Cu(111) (clean surface), surface Cu atom (bonded to 9 Cu, and to O of the adsorbate; 0.1 Å above the adsorbate-free surface's top heavy atom) beside intact adsorbed acetone, surface coverage 1.14 nm⁻²; r2SCAN on r2SCAN+rVV10 geometries; net Bader charge of the copper atom in the ground state: 0.18 e; Bader charge on Cu in the core-hole state, including the charge of the hole: 0.67 e